Ru migration by the interstitial mechanism in BAs (space group F-43m) (zinc-blende, charge 0, unpaired electrons: 2) was studied in HSE06 hybrid DFT, where its barrier to long-range migration in three dimensions equals 2.14 eV.